## Ag2Na3Cl5 (#12)
AM05 results
computed min. direct gap: 2.900 eV